First-principles data

* InAs [P4/nmm], (001) surface: r2SCAN+rVV10 surface energy per unit area 0.32 J m-2 [experiment: InAs (F-43m): surface energy 0.43 J/m² (single crystal, (110) face, indentation)]
* ZrGeTe4 [Cmc21]: the study of doping limits (r2SCAN+rVV10, against HSE06's band edges) EC − EF at the n-type doping limit -0.31 eV, VBM-referenced Fermi energy at the hole-doping limit -0.62 eV, larger of the n-type and p-type doping limits -0.31 eV
* hexagonal GaTa4C3 [P63/mmc, No. 194], nitrogen interstitial defect: GGA-PBEsol single-atom nitrogen binding energy in the host 0.45 eV, relaxation volume of one N interstitial 3.1 Å^3, ΔM_tot of the cell on adding one N atom 0.00 μ_B
* monoclinic Sc16NiCa7Se32 [C2/m, No. 12]: HSEsol (remark: the magnetic order is undecided) largest site-resolved magnetic moment 1.60 μ_B, net magnetization 0.02 T